First-principles data

[r2SCAN+rVV10] tetragonal intermetallic YRh4NiGa2 (P4/mmm, #123), neutral vacant rhodium site, 32-site supercell, all Δμ = 0 relative to the elemental phases (remark: doubtful: it includes the strain energy of another functional's geometry): formation energy = 1.4 eV
[SOGGA] tetragonal ordered Mg0.5Hg0.5S (I-42d, #122), neutral interstitial sulfur, 40-site supercell, all Δμ = 0 relative to the elemental phases (remark: doubtful: it includes the strain energy of another functional's geometry): formation energy = 0.8 eV
[r2SCAN+D3(BJ)] orthorhombic ordered In1.5Al0.5NP (Amm2, #38), neutral vacant nitrogen site (next to 4 In), 32-site supercell, all Δμ = 0 relative to the elemental phases: formation energy = 1.0 eV
[r2SCAN] orthorhombic VTe4 (vanadium telluride) (Cccm, #66), neutral vacant tellurium site, V-rich environment, 30 atoms per supercell: formation energy = -1.1 eV
[PBEsol] tetragonal Na2CdSiSe4 (I-42m, #121), neutral copper interstitial, 32-site supercell, all Δμ = 0 relative to the elemental phases: formation energy = 1.9 eV
[PET-MAD-S 1.6 (machine-learned potential)] trigonal HfTiInN (hafnium titanium indium nitride) (P-3m1, #164), neutral hafnium-on-titanium antisite defect, 32-site supercell, all Δμ = 0 relative to the elemental phases: formation energy = 0.1 eV
[HSE06] tetragonal intermetallic Hf3Fe2Ni (P4/mmm, #123), neutral vacant nickel site, 24-site supercell, all Δμ = 0 relative to the elemental phases (remark: doubtful: it includes the strain energy of another functional's geometry): formation energy = 1.2 eV
[r2SCAN] MgHg3Zn2Te6 (P3m1), neutral Zn vacancy (site 1 of 2), 36-atom cell, from the pure elements (remark: doubtful: it includes the strain energy of another functional's geometry): formation energy = 2.5 eV